Computed values

| compound | symmetry | method | result |
|---|---|---|---|
| spinel Lu₂MnS₄ | - | r2SCAN | Lu 5d orbital occupancy per atom 1.8; Lu 4f orbital occupancy per atom 14; DOS-weighted average of E − E_VBM over occupied Lu 4f states -3.88 eV; Mn 3d orbital occupancy per atom 5.3; DOS-weighted average of E − E_VBM over occupied Mn 3d states -2.43 eV; S 3p orbital occupancy per atom 4.8 |
| TiNbMnRu | P4mm | r2SCAN | Ti 3d orbital occupancy per atom 2.8; barycentre of the filled part of the Ti 3d band referenced to the Fermi energy -2.38 eV; Nb 4d orbital occupancy per atom 4.2; barycentre of the filled part of the Nb 4d band referenced to the Fermi energy -3.09 eV; Mn 3d orbital occupancy per atom 6.0; barycentre of the filled part of the Mn 3d band referenced to the Fermi energy -1.83 eV |
| Fe5Co3 | Im-3m | r2SCAN | Fe 3d orbital occupancy per atom 6.7; barycentre of the filled part of the Fe 3d band referenced to the Fermi energy -2.84 eV; Co 3d orbital occupancy per atom 7.8; barycentre of the filled part of the Co 3d band referenced to the Fermi energy -2.63 eV |
| AgFeMo₂O₈ | C2/c | r2SCAN+U | Ag 4d orbital occupancy per atom 9.9; DOS-weighted average of E − E_VBM over occupied Ag 4d states -1.07 eV; Fe 3d orbital occupancy per atom 5.6; DOS-weighted average of E − E_VBM over occupied Fe 3d states -6.42 eV; Mo 4d orbital occupancy per atom 3.4; DOS-weighted average of E − E_VBM over occupied Mo 4d states -4.64 eV |
| CrCuAu6 | P4/mmm | r2SCAN | Cr 3d orbital occupancy per atom 5.0; barycentre of the filled part of the Cr 3d band referenced to the Fermi energy -1.49 eV; Cu 3d orbital occupancy per atom 9.8; barycentre of the filled part of the Cu 3d band referenced to the Fermi energy -2.31 eV; Au 5d orbital occupancy per atom 9.7; barycentre of the filled part of the Au 5d band referenced to the Fermi energy -4.66 eV |
| iron diantimonide (FeSb₂) | I4/mcm | r2SCAN | Fe 3d orbital occupancy per atom 6.8; barycentre of the filled part of the Fe 3d band referenced to the Fermi energy -3.04 eV; Sb 5s orbital occupancy per atom 1.8; barycentre of the filled part of the Sb 5s band referenced to the Fermi energy -9.54 eV; Sb 5p orbital occupancy per atom 3.3; barycentre of the filled part of the Sb 5p band referenced to the Fermi energy -3.90 eV |
| Pd3Au2Zn | Cmmm | r2SCAN | Pd 4d orbital occupancy per atom 9.5; barycentre of the filled part of the Pd 4d band referenced to the Fermi energy -2.37 eV; Au 5d orbital occupancy per atom 9.7; barycentre of the filled part of the Au 5d band referenced to the Fermi energy -3.93 eV; Zn 3d orbital occupancy per atom 10; barycentre of the filled part of the Zn 3d band referenced to the Fermi energy -7.03 eV |
| double perovskite Sr₂TmRuO₆ | - | r2SCAN | Tm 5d orbital occupancy per atom 1.3; DOS-weighted average of E − E_VBM over occupied Tm 5d states -3.14 eV; Ru 4d orbital occupancy per atom 5.5; DOS-weighted average of E − E_VBM over occupied Ru 4d states -4.22 eV; O 2p orbital occupancy per atom 5.0; DOS-weighted average of E − E_VBM over occupied O 2p states -2.57 eV |
| RhAsS | Pca2₁ | r2SCAN | S 3p orbital occupancy per atom 4.4; DOS-weighted average of E − E_VBM over occupied S 3p states -3.91 eV |
| MgFeTiO₄ | P4₁ | r2SCAN+U | Fe 3d orbital occupancy per atom 6.2; DOS-weighted average of E − E_VBM over occupied Fe 3d states -3.48 eV; Ti 3d orbital occupancy per atom 2.0; DOS-weighted average of E − E_VBM over occupied Ti 3d states -4.54 eV; O 2p orbital occupancy per atom 5.1; DOS-weighted average of E − E_VBM over occupied O 2p states -4.10 eV |
| C12H12N2O16Yb2 | P-1 | r2SCAN+rVV10 | N 2p orbital occupancy per atom 3.1; DOS-weighted average of E − E_VBM over occupied N 2p states -4.55 eV; H 1s orbital occupancy per atom 0.5; DOS-weighted average of E − E_VBM over occupied H 1s states -5.37 eV; Yb 5d orbital occupancy per atom 1.2; DOS-weighted average of E − E_VBM over occupied Yb 5d states -4.44 eV |
| YAcW₂N₆ | C2/c | r2SCAN | Y 4d orbital occupancy per atom 1.3; DOS-weighted average of E − E_VBM over occupied Y 4d states -2.48 eV; Ac 6d orbital occupancy per atom 1.2; DOS-weighted average of E − E_VBM over occupied Ac 6d states -2.49 eV; Ac 5f orbital occupancy per atom 0.4; DOS-weighted average of E − E_VBM over occupied Ac 5f states -1.89 eV |
| tetragonal spinel nickel rhodite | - | r2SCAN+U | Ni 3d orbital occupancy per atom 8.2; DOS-weighted average of E − E_VBM over occupied Ni 3d states -4.36 eV; Rh 4d orbital occupancy per atom 7.3; DOS-weighted average of E − E_VBM over occupied Rh 4d states -2.40 eV; O 2p orbital occupancy per atom 5.0; DOS-weighted average of E − E_VBM over occupied O 2p states -4.97 eV |
| Na₃CeI₄Br₂ | C2 | r2SCAN+U | Ce 5d orbital occupancy per atom 1.7; Ce 4f orbital occupancy per atom 1.2; DOS-weighted average of E − E_VBM over occupied Ce 4f states -0.08 eV; I 5p orbital occupancy per atom 5.5; DOS-weighted average of E − E_VBM over occupied I 5p states -1.45 eV; Br 4p orbital occupancy per atom 5.6 |
| La₁₂Ru₆In | Im3̄ | r2SCAN | La 5d orbital occupancy per atom 2.1; barycentre of the filled part of the La 5d band referenced to the Fermi energy -1.65 eV; La 4f orbital occupancy per atom 0.2; barycentre of the filled part of the La 4f band referenced to the Fermi energy -1.49 eV; Ru 4d orbital occupancy per atom 7.4; barycentre of the filled part of the Ru 4d band referenced to the Fermi energy -1.96 eV |
| Ba4RhAgZn2 | P-6m2 | r2SCAN+rVV10 | Zn 3d orbital occupancy per atom 10; barycentre of the filled part of the Zn 3d band referenced to the Fermi energy -7.43 eV |
| Nb₆NiGa₂ | P6̄2m | r2SCAN | Nb 4d orbital occupancy per atom 4.2; barycentre of the filled part of the Nb 4d band referenced to the Fermi energy -1.95 eV; Ni 3d orbital occupancy per atom 8.6; barycentre of the filled part of the Ni 3d band referenced to the Fermi energy -3.03 eV; Ga 4s orbital occupancy per atom 1.1; barycentre of the filled part of the Ga 4s band referenced to the Fermi energy -6.90 eV |
| Ca₂AgAl | P2₁/m | r2SCAN | Ag 4d orbital occupancy per atom 9.8; barycentre of the filled part of the Ag 4d band referenced to the Fermi energy -5.24 eV; Al 3p orbital occupancy per atom 3.2; barycentre of the filled part of the Al 3p band referenced to the Fermi energy -1.41 eV |
| C₂₁H₂₁ClO₃Sn | R3 | r2SCAN+rVV10 | C 2p orbital occupancy per atom 2.8; DOS-weighted average of E − E_VBM over occupied C 2p states -4.49 eV; O 2p orbital occupancy per atom 4.2; DOS-weighted average of E − E_VBM over occupied O 2p states -4.29 eV; Cl 3p orbital occupancy per atom 5.5; DOS-weighted average of E − E_VBM over occupied Cl 3p states -2.22 eV |
| ZrTi4In | Cmmm | r2SCAN | Zr 4d orbital occupancy per atom 3.3; barycentre of the filled part of the Zr 4d band referenced to the Fermi energy -1.43 eV; Ti 3d orbital occupancy per atom 2.9; barycentre of the filled part of the Ti 3d band referenced to the Fermi energy -1.19 eV; In 5s orbital occupancy per atom 1.2; barycentre of the filled part of the In 5s band referenced to the Fermi energy -6.26 eV |
| Sr₂P₂Se₆ | R3̄ | r2SCAN+rVV10 | P 3p orbital occupancy per atom 3.0; Se 4p orbital occupancy per atom 4.7; DOS-weighted average of E − E_VBM over occupied Se 4p states -1.86 eV |
| Ca₄Al₃CrSiBO₁₄ | P1 | r2SCAN+U | B 2p orbital occupancy per atom 1.0; DOS-weighted average of E − E_VBM over occupied B 2p states -5.48 eV; O 2p orbital occupancy per atom 5.2; DOS-weighted average of E − E_VBM over occupied O 2p states -3.55 eV |
| Sr₃Au₈Bi | R3m | r2SCAN | Au 5d orbital occupancy per atom 9.8; barycentre of the filled part of the Au 5d band referenced to the Fermi energy -4.59 eV; Bi 6s orbital occupancy per atom 1.9; barycentre of the filled part of the Bi 6s band referenced to the Fermi energy -10.84 eV; Bi 6p orbital occupancy per atom 4.0; barycentre of the filled part of the Bi 6p band referenced to the Fermi energy -2.35 eV |
| Ag₂AuIn | F4̄3m | r2SCAN | In 5p orbital occupancy per atom 2.6; barycentre of the filled part of the In 5p band referenced to the Fermi energy -3.51 eV |
| MgTi₂Ir₂CuAl₂ | P4̄m2 | r2SCAN | Al 3p orbital occupancy per atom 2.8; barycentre of the filled part of the Al 3p band referenced to the Fermi energy -3.41 eV |
| GeSeF | C2/m | r2SCAN+rVV10 | Ge 4s orbital occupancy per atom 1.2; DOS-weighted average of E − E_VBM over occupied Ge 4s states -8.97 eV; Ge 4p orbital occupancy per atom 1.6; DOS-weighted average of E − E_VBM over occupied Ge 4p states -4.02 eV; Se 4p orbital occupancy per atom 4.2; DOS-weighted average of E − E_VBM over occupied Se 4p states -2.34 eV |
| Pd₇AgTe₂ | I4/mmm | r2SCAN | Te 5p orbital occupancy per atom 4.0; barycentre of the filled part of the Te 5p band referenced to the Fermi energy -4.93 eV |
| Y₅RhAu₂ | Pbam | r2SCAN | Y 4d orbital occupancy per atom 2.0; barycentre of the filled part of the Y 4d band referenced to the Fermi energy -1.89 eV; Rh 4d orbital occupancy per atom 8.4; barycentre of the filled part of the Rh 4d band referenced to the Fermi energy -2.87 eV; Au 5d orbital occupancy per atom 9.5; barycentre of the filled part of the Au 5d band referenced to the Fermi energy -5.05 eV |
| ordered Ba₀.₆Ca₀.₄ | R3c | r2SCAN | Ba 5p orbital occupancy per atom 6.0; barycentre of the filled part of the Ba 5p band referenced to the Fermi energy -14.64 eV |
| Na₂CuCrF₇ | Pnma | r2SCAN+U | Cu 3d orbital occupancy per atom 9.1; DOS-weighted average of E − E_VBM over occupied Cu 3d states -3.38 eV; Cr 3d orbital occupancy per atom 3.8; DOS-weighted average of E − E_VBM over occupied Cr 3d states -2.01 eV; F 2p orbital occupancy per atom 5.7; DOS-weighted average of E − E_VBM over occupied F 2p states -3.66 eV |
| LaIrGa₅ | P4/mmm | r2SCAN | Ga 4s orbital occupancy per atom 1.1; barycentre of the filled part of the Ga 4s band referenced to the Fermi energy -6.30 eV; Ga 4p orbital occupancy per atom 1.9; barycentre of the filled part of the Ga 4p band referenced to the Fermi energy -3.47 eV |
| NbPdAu₂ | P4/mmm | r2SCAN | Nb 4d orbital occupancy per atom 4.3; barycentre of the filled part of the Nb 4d band referenced to the Fermi energy -2.48 eV; Pd 4d orbital occupancy per atom 9.4; barycentre of the filled part of the Pd 4d band referenced to the Fermi energy -2.35 eV; Au 5d orbital occupancy per atom 9.6; barycentre of the filled part of the Au 5d band referenced to the Fermi energy -4.98 eV |